| Compound | Case | Method | Ground-state Bader charge of As [e] | As Bader charge variation ΔQ with respect to the perfect lattice [e] |
|---|---|---|---|---|
| zincblende GaAs | N_As–V_As, charge -1, atom: As with 4 Ga at 2.43 to 2.54 Å, 3.9 Å from the defect | DFT-r2SCAN | -0.68 | -0.01 |